DFT results

r2SCAN predicts that HfMg4N4 (space group P-1, #2) has a net magnetization of 0.00 μB/atom.
r2SCAN+U gives MnO11P4 (space group P-1, #2) (remark: the magnetic order is undecided) a net magnetization of 0.00 μB/atom.
optB86b-vdW predicts that AsTe2 (space group C2, #5) has a net magnetization of 0.00 μB/atom.
r2SCAN gives BaBiO3 (barium bismuthate) (space group Pm-3m, #221) a net magnetization of 0.00 μB/atom.
r2SCAN predicts that Pd3InSb2 (space group Cmcm) has a net magnetization of 0.00 μB/atom.
PBEsol gives CaHf15Si16 (space group Cm, #8) a net magnetization of 0.00 μB/atom.
r2SCAN+rVV10 gives K2MgTe2 (space group Ibam, #72) a net magnetization of 0.00 μB/atom.
PBEsol gives Ni3In (space group P63/mmc) (remark: the magnetic order is undecided) a net magnetization of 0.13 μB/atom.